hydroxylated wurtzite ZnO(10-10), with 3.0 terminal OH, 3.0 bridging OH and 3.0 H2O per nm², Mo atom (in F6Mo; bonded to 6 F, and to O of the surface) of reacted MoF6 (turned into F6MoO (with O from the slab, on Zn)), coverage 0.75 per nm² | r2SCAN ΔSCF on r2SCAN+rVV10 geometries (remark: not checked against measurements; other products may be lower; less sure for a transition metal in a compound) | Mo 3d5/2 XPS shift due to initial-state effects, relative to Mo with 6 bonded F neighbors in MoF6 vapor: -3.19 eV